Calculated properties

r2SCAN+rVV10 gives the reaction Al-N-H* + Ti(NMe2)4 → Al-N-Ti(NMe2)3* + HNMe2 (next cycle's ligand exchange; following N-H* + AlMe3 → N-AlMe2* + CH4 and then N-AlMe2* + NH3 → N-AlMe(NH2)* + CH4 and then N-AlMe(NH2)* + NH3 → N-Al(NH2)2* + CH4; the grafted Al is bonded to one N and two NH2 of the surface) on β-Si3N4(0001) surface with 6.0 NH2/nm² and 6.0 NH/nm² (1.50 nm² supercell) a highest occupied level of the slab relative to the vacuum level before the reaction of -4.43 eV, a lowest unoccupied orbital energy of the unreacted slab on the vacuum scale of -0.80 eV and a change in outward dipole moment per cell from the initial surface to the transition state of -0.46 e Å.